Calculated properties

## TiNbTaAl5 in P4/mmm, no. 123
PBEsol results
min. optical phonon freq. at Γ (imag. as negative): 130.5 cm-1
phonon-induced electrical resistivity parallel to the basal plane at 300 K: 14.42 micro-ohm cm
300 K lattice-scattering resistivity along c: 37.15 micro-ohm cm
electron-phonon interaction constant lambda: 0.189
electronic mean free path at T = 300 K: 14.11 nm

## rock-salt LiI, uniaxial strain ∥ [001]: -2%
PBE results
min. optical phonon freq. at Γ (imag. as negative): 87.07 cm-1